{"formula": "rhombohedral graphite (C)", "sg": "R-3m", "xc": "HSE", "theoretical E_g [eV]": 0.00, "experiment": "C (phase not stated): band gap = 5.48 eV (0 K, indirect)"}
{"formula": "orthorhombic SrCu3Ga2", "sg": "Cmcm", "xc": "r²SCAN", "Fermi-level DOS projected onto Sr 4d orbitals (per eV per Sr atom)": 0.69, "Fermi-level DOS projected onto Cu 3d orbitals (per eV per Cu atom)": 0.11, "Fermi-level DOS projected onto Ga 4s orbitals (per eV per Ga atom)": 0.049, "Fermi-level DOS projected onto Ga 4p orbitals (per eV per Ga atom)": 0.45}